transition-state theory on optB88-vdW//r²SCAN+rVV10 (no better than guessing on published processes) gives the initial uptake of MoCl5 with no inhibitor on bare Mo(110) relative to amorphous HfO2 carrying F at 6.7 nm⁻² (P_prec = 10 Pa) (remark: r2SCAN+rVV10 missed its lab check on sticking probabilities; first steps on ideal surfaces, not a film's selectivity; one patch of a glass that a learned potential made; the slab has a lower form; this approach missed its lab check on selectivity; uptake on Mo(110) may be too high; uptake on fluorinated HfO2 may be too low) a log10 of the uptake rate on Mo(110) over that on fluorinated HfO2 (250 °C) of 0.1.

transition-state theory on r²SCAN+rVV10 gives diethylzinc adsorbed on a full inhibitor layer of (dimethylamino)trimethylsilane (bound by SiMe3(NMe2) + H* → SiC3H9* + C2H7N; 2.7 per nm²), less one molecule per cell, on a-Al2O3 with a surface OH coverage of 7.2 per nm² (1.11 nm² surface unit cell, gas-phase pressure of 10 Pa) (remark: not checked against measurements; one patch of a glass that a learned potential made; the slab has a lower form; with estimated vibrations) a log10 of the equilibrium fractional coverage by the intact molecule, ignoring reactions (250 °C) of -2.7.

rev-vdW-DF2//r²SCAN+rVV10 predicts that the reaction Mo(PhEt)2 → Mo(PhEt)* + PhEt* (Mo(PhEt)2 = bis(ethylbenzene)molybdenum) on bare (0001) face of cobalt (1.47 nm² periodic slab model) (remark: r2SCAN+rVV10 missed its lab check on barriers; a structure isn't fully relaxed; from a constrained structure, not a true saddle) has a transition-state energy (relative to the separated reactants) of -1.49 eV.

optB88-vdW//r²SCAN+rVV10 predicts that the reaction O-[C6H15Si]* + Ru(EtCp)2 → O-Ru(EtCp)* + [C6H15Si]EtCp (Ru(EtCp)2 = bis(ethylcyclopentadienyl)ruthenium) at a full inhibitor layer of (tert-butyl)(dimethylamino)dimethylsilane (bound by SiMe2(tBu)(NMe2) + H* → SiC6H15* + C2H7N; 2.1 per nm²) on amorphous SiO2 with 4.1 OH per nm² (1.45 nm² cell) (remark: not checked against measurements; from a constrained structure, not a true saddle; one patch of a glass that a learned potential made; the slab has a lower form) has a transition-state energy (relative to the separated reactants) of 5.01 eV and an activation barrier (from the adsorbed state) of 6.15 eV.